InGeGaTe3 (Fmm2) by PBEsol → unit cell dimension a 5.925 Å, lattice parameter b 5.950 Å, unit cell dimension c 18.12 Å, D_calc 6.653 g/cm^3, ⟨dNN⟩ 2.917 Å, mean nearest-neighbour (NN) distance of tellurium for a coordination number of 5 2.961 Å
TiMo₂TaSi₄ (Pmm2, orthorhombic), uniaxial strain ε = -1.5% along [010] by r2SCAN → unit cell dimension a 3.138 Å, lattice parameter b 7.846 Å, unit cell dimension c 4.808 Å, D_calc 7.479 g/cm^3, ⟨dNN⟩ 2.579 Å, min. Si–1NN distance 2.554 Å